* a-InGaZnO4 (low density, 5.24 g/cc), O atom (bonded to 1 In, 2 Ga and 1 Zn; 3.27 Å from the defect) at interstitial H (charge -1; as H on metal; nearest metals Ga at 1.5 Å, Zn at 2.7 Å, Ga at 2.8 Å, Ga at 3.0 Å and In at 3.0 Å): LAK on r²SCAN geometries (remark: such values missed their lab check; a learned potential made the glass; usually not the lowest form at this charge) oxygen-17 quadrupolar coupling C_Q 4.25 MHz